ZnInGaO4 (R3m), La on Zn's site, ordered model, charge +1 by r2SCAN + T-matrix (remark: not checked against measurements; the defect's scattering is probably a little low; a charged defect's resonance can depend on the cell's size; the real, disordered material conducts heat much less well) → lowest phonon scattering resonance frequency (sharp or broad) from phase-shift analysis 1.7 THz